Calculated properties

formula; space group; system; theory; result
tetragonal HfCoRu2C; P4/mmm; -; r2SCAN; average on-site plus induced spin moment μs per Co 1.14 μ_B
monoclinic barium tellurite (BaTeO3); P21/c; -; r2SCAN+rVV10; "EFG Vzz (Ba) 10.6 ×10²¹ V/m²; EFG asymmetry parameter η at the Ba site 0.68; magnitude of e²qQ/h at the Ba site 60.6 MHz; maximum barium nuclear quadrupole resonance (NQR) frequency 32.6 MHz; EFG Vzz (Te) -46.7 ×10²¹ V/m²; EFG asymmetry parameter η at the Te site 0.14"
tetragonal Sc5Mg2Ir2Pd; P4/mbm; -; r2SCAN; "spectral width of the hyperbolic regime 0.00 eV; avg. Im ε_inter for λ from 800 to 2500 nm 38"
orthorhombic AgPSe; Pnma; -; r2SCAN; "Ag 4d orbital occupancy per atom 9.8; Ag 4d-band center vs. EF (occupied states) -4.38 eV; P 3p orbital occupancy per atom 3.3; Se 4p orbital occupancy per atom 4.6; Se 4p-band center vs. EF (occupied states) -3.48 eV"
trigonal WMo2; P-3m1; -; r2SCAN; V/N 15.7 Å^3/atom
rhombohedral La2Ir7; R-3m; 193Ir Mössbauer resonance; r2SCAN; average isomer shift relative to Ir metal 0.91 mm/s
Hg2SiTe4; I-4; -; r2SCAN+rVV10; V/N 32.0 Å^3/atom
monoclinic Y4SiPS2; P2/m; -; r2SCAN; "plasma frequency ωp 3.89 eV; rms electron group velocity at EF 7.81 ×10⁵ m/s; electrical resistivity times electron MFP 25.4 ×10⁻¹⁶ Ω m²; ħω_p,min 3.81 eV; plasma frequency along the direction where it is highest 3.96 eV; resistivity scaling figure of merit ρλ for the best axis 24.7 ×10⁻¹⁶ Ω m²"
triclinic BaAu2F12; P1; -; r2SCAN+rVV10; "closest Au–F contact distance 1.87 Å; closest Ba–F contact distance 2.73 Å"
monoclinic Ca2NiCoSi4O12; C2; -; r2SCAN+U; "average volume of calcium atoms by Bader partitioning 11.6 Å³; average volume of nickel atoms by Bader partitioning 8.7 Å³; average volume of cobalt atoms by Bader partitioning 8.9 Å³; average volume of silicon atoms by Bader partitioning 2.8 Å³; average volume of oxygen atoms by Bader partitioning 14.0 Å³"
Cs4PbGe3Br12; Im-3m; -; r2SCAN+rVV10; formation energy per atom -1.28 eV atom⁻¹
Dy7Ir2Te2; Imm2; -; r2SCAN; density of states at the Fermi level with spin-orbit coupling 0.60 per eV per atom
Sn8Bi; I4/mmm; -; r2SCAN; "spectral width of the hyperbolic regime 0.00 eV; avg. Im ε_inter for λ from 800 to 2500 nm 43"
trigonal ordered Rb1.5K0.5TlH3; P-3m1; -; r2SCAN shifted to the HSE06 gap; "calculated E_onset − Eg 0.51 eV; threshold energy for direct absorption of 10 per micrometer 3.01 eV; direct contribution to the absorption coefficient at 589 nm 0.00 per μm; ideal solar cell efficiency for a 0.5 μm thick absorber with direct absorption only 5.0 %"
tetragonal Bi14WO24; I4/m; -; r2SCAN; "elastic modulus c11 96.9 GPa; elastic modulus c12 15.0 GPa; elastic modulus c13 38.7 GPa; elastic modulus c33 104 GPa; elastic modulus c44 30.2 GPa; elastic modulus c16 -10.7 GPa"
tetragonal K2Ac2Hf3O10; I4/mmm; -; r2SCAN shifted to the HSE06 gap; "long-wavelength refractive index 1.92; high-frequency dielectric constant 3.68; n(589 nm) 1.95; birefringence Δn at long wavelengths 0.034; birefringence at 589 nm 0.035; Abbe no. 47"